Compound & Symmetry & Theory & E$_{hull}$ [meV/atom] & Cohesive energy [eV per atom] & Theoretical density [g cm⁻³] & observed \\
\hline
LaSF & P63/mmc & r²SCAN & 107 & 5.94 & 4.47 & LaSF (tetragonal PbFCl type, P4/nmm): density 5.54 g/cm³ (X-ray density) \\